| Crystal | Space group | Theory | Static dielectric constant ε0 |
|---|---|---|---|
| RbNaS | P4/nmm, no. 129 | r2SCAN+D3(BJ)-ATM | 7.4 |